Simulation summary

[RPBE ΔSCF on r2SCAN+rVV10 geometries] adsorbate-free Mo(110), Cl atom (bonded to Mo) of intact adsorbed MoCl5, adsorption density 0.89 nm⁻² (remark: not checked against measurements; may be in another magnetic state; at best metastable, as a reacted form is lower; a charge-transfer final state, so the main line may lie higher): core-level Cl 2p3/2 binding-energy shift (relative to Cl bonded to H in gaseous HCl, after adding the adsorbate-free surface's work function) = -5.85 eV
[RPBE ΔSCF on r2SCAN+rVV10 geometries] adsorbate-free CoSi2(111) cut to expose an intact Si-Co-Si sandwich layer, Cl atom (bonded to Ti, and to Si of the surface; one of 2 alike) of intact adsorbed TiCl4, adsorption density 0.91 nm⁻² (remark: not checked against measurements; at best metastable, as a reacted form is lower): core-level Cl 2p3/2 binding-energy shift (relative to Cl bonded to Ti in gaseous TiCl4, after adding the adsorbate-free surface's work function) = -2.09 eV
[r2SCAN ΔSCF on r2SCAN+rVV10 geometries] pristine (010) facet of Pnma NiSi (smallest lattice constant b), Cl atom (in Cl2Sn; bonded to Sn, and to Ni of the surface) of reacted SnCl4 (split into Cl2Sn (on Ni and Si) and 2 × Cl (on Si)), adsorption density 0.89 nm⁻² (remark: not checked against measurements; the thin slab distorts; the surface is metastable, as it has a lower form; other products may be lower): core-level Cl 2p3/2 binding-energy shift (relative to Cl bonded to Sn in gaseous SnCl4, after adding the adsorbate-free surface's work function) = -3.55 eV, initial-state part of the Cl 2p3/2 shift (relative to Cl bonded to Sn in gaseous SnCl4, after adding the adsorbate-free surface's work function) = -1.09 eV, final-state (screening) part of the Cl 2p3/2 shift (relative to Cl bonded to Sn in gaseous SnCl4, after adding the adsorbate-free surface's work function) = -2.46 eV
[RPBE ΔSCF on r2SCAN+rVV10 geometries] clean (110)-oriented NiAl surface, Cl atom (bonded to 2 Al and Ni of the surface) of reacted SOCl2 (split into OS (on Al and Ni) and 2 × Cl (on Al and Ni)), adsorption density 1.08 nm⁻² (remark: not checked against measurements; other products may be lower): core-level Cl 2p3/2 binding-energy shift (relative to Cl bonded to S in gaseous SOCl2, after adding the adsorbate-free surface's work function) = -2.92 eV
[RPBE ΔSCF on r2SCAN+rVV10 geometries] clean (100)-oriented TiN surface, Cl atom (bonded to B, and to Ti of the surface; one of 3 alike) of intact adsorbed BCl3, adsorption density 0.86 nm⁻² (remark: not checked against measurements): core-level Cl 2p3/2 binding-energy shift (relative to Cl bonded to B in gaseous BCl3, after adding the adsorbate-free surface's work function) = -4.09 eV
[HSE06 ΔSCF on r2SCAN+rVV10 geometries] α-cristobalite SiO2(101) with 4.9 single silanols per nm², Cl atom (in Cl2H3HfN2; bonded to Hf; one of 2 alike) of the adsorbed product of the step O-HfCl3* + N2H4 → O-HfCl2(NHNH2)* + HCl (earlier: HfCl4 binds at O-H and loses Cl as HCl), coverage 0.61 per nm² (remark: not checked against measurements; the product may have lower forms): core-level Cl 2p3/2 binding-energy shift (relative to Cl bonded to Hf in gaseous HfCl4) = -1.65 eV
[PBEsol ΔSCF on r2SCAN+rVV10 geometries] bare m-ZrO2(-111) surface, Cl atom (in ClMoO2; bonded to Mo) of the adsorbed product of the step MoO2Cl2 → MoO2Cl* + Cl*, adsorption density 0.75 nm⁻² (remark: not checked against measurements; the product may have lower forms): core-level Cl 2p3/2 binding-energy shift (relative to Cl bonded to Mo in gaseous MoO2Cl2) = -1.90 eV
[r2SCAN ΔSCF on r2SCAN+rVV10 geometries] pristine surface of amorphous InGaZnO4, Cl atom (bonded to Ta; Cl-Ta 2.32 Å) of intact adsorbed TaCl5, adsorption density 0.86 nm⁻² (remark: not checked against measurements; one small patch, and a learned potential made the glass; partly dissociated, with a bond stretched by over 18%; a bond of the surface opens): core-level Cl 2p3/2 binding-energy shift (relative to Cl bonded to Ta in gaseous TaCl5, 2.27 Å from its heavy neighbour) = -1.74 eV, initial-state part of the Cl 2p3/2 shift (relative to Cl bonded to Ta in gaseous TaCl5, 2.27 Å from its heavy neighbour) = -0.82 eV, final-state (screening) part of the Cl 2p3/2 shift (relative to Cl bonded to Ta in gaseous TaCl5, 2.27 Å from its heavy neighbour) = -0.92 eV
[HSE06 ΔSCF on r2SCAN+rVV10 geometries] hydroxylated monoclinic HfO2(001), with 7.6 bridging OH per nm², Cl atom (in Cl4Ta; bonded to Ta, and to Hf of the surface) of the adsorbed product of the step O-H* + TaCl5 → O-TaCl4* + HCl, coverage 0.95 per nm² (remark: not checked against measurements; the product may have lower forms): core-level Cl 2p3/2 binding-energy shift (relative to Cl bonded to Ta in gaseous TaCl5, the mean over its unlike such atoms) = -2.06 eV
[RPBE ΔSCF on r2SCAN+rVV10 geometries] adsorbate-free Ru(0001), Cl atom (bonded to 3 Ru of the surface; one of 2 alike) of reacted WCl5 (split into Cl3W (on Ru) and 2 × Cl (on Ru)), adsorption density 0.99 nm⁻² (remark: not checked against measurements; other products may be lower): core-level Cl 2p3/2 binding-energy shift (relative to Cl bonded to H in gaseous HCl, after adding the adsorbate-free surface's work function) = -3.67 eV
[r2SCAN ΔSCF on r2SCAN+rVV10 geometries] clean (100) surface of germanium with p(2×2) ordering of buckled dimers, Cl atom (in Cl3Hf; bonded to Hf, and to Ge of the surface) of the adsorbed product of the step HfCl4 → HfCl3* + Cl*, adsorption density 0.78 nm⁻² (remark: not checked against measurements; the product may have lower forms): core-level Cl 2p3/2 binding-energy shift (relative to Cl bonded to Hf in gaseous HfCl4) = -1.94 eV, initial-state part of the Cl 2p3/2 shift (relative to Cl bonded to Hf in gaseous HfCl4) = 0.41 eV, final-state (screening) part of the Cl 2p3/2 shift (relative to Cl bonded to Hf in gaseous HfCl4) = -2.35 eV
[PBEsol ΔSCF on r2SCAN+rVV10 geometries] adsorbate-free Rh(111), Cl atom (bonded to Ta, and to Rh of the surface; one of 2 alike) of intact adsorbed TaCl5, adsorption density 1.01 nm⁻² (remark: not checked against measurements): core-level Cl 2p3/2 binding-energy shift (relative to Cl bonded to Ta in gaseous TaCl5, 2.32 Å from its heavy neighbour, after adding the adsorbate-free surface's work function) = -1.46 eV
[RPBE ΔSCF on r2SCAN+rVV10 geometries] clean (001) face of TiSi2 in the C54 structure, Cl atom (in Cl2HSi; bonded to Si, and to Ti of the surface; one of 2 alike) of reacted SiHCl3 (split into Cl2HSi (on Si and Ti) and Cl (on Ti)), adsorption density 0.64 nm⁻² (remark: not checked against measurements; the thin slab distorts; the surface is metastable, as it has a lower form; other products may be lower): core-level Cl 2p3/2 binding-energy shift (relative to Cl bonded to Si in gaseous SiHCl3, after adding the adsorbate-free surface's work function) = -2.71 eV
[r2SCAN ΔSCF on r2SCAN+rVV10 geometries] clean (10-10)-oriented AlN surface, Cl atom (in Cl3Si; bonded to Si; one of 2 alike) of reacted SiCl4 (split into Cl3Si (on Al and N) and Cl (on Al)), adsorption density 1.08 nm⁻² (remark: not checked against measurements; other products may be lower): core-level Cl 2p3/2 binding-energy shift (relative to Cl bonded to Si in gaseous SiCl4) = -1.80 eV, initial-state part of the Cl 2p3/2 shift (relative to Cl bonded to Si in gaseous SiCl4) = -0.54 eV, final-state (screening) part of the Cl 2p3/2 shift (relative to Cl bonded to Si in gaseous SiCl4) = -1.26 eV
[PBEsol ΔSCF on r2SCAN+rVV10 geometries] am-Al2O3 with a surface OH concentration of 7.2 per nm², Cl atom (bonded to Si; Cl-Si 2.18 Å; one of 2 alike) of intact adsorbed SiCl4, adsorption density 0.90 nm⁻² (remark: not checked against measurements; one small patch, and a learned potential made the glass; the surface is metastable, as it has a lower form; a bond of the surface opens): core-level Cl 2p3/2 binding-energy shift (relative to Cl bonded to Si in gaseous SiCl4) = -2.73 eV
[PBEsol ΔSCF on r2SCAN+rVV10 geometries] Si3N4(0001) (β phase, NH2: 6.0 nm⁻², NH: 6.0 nm⁻²), Cl atom (in Cl4Mo; bonded to Mo; one of 4 alike) of the adsorbed product of the step N-H* + MoCl5 → N-MoCl4* + HCl, adsorption density 0.67 nm⁻² (remark: not checked against measurements; the product may have lower forms): core-level Cl 2p3/2 binding-energy shift (relative to Cl bonded to H in gaseous HCl) = -5.58 eV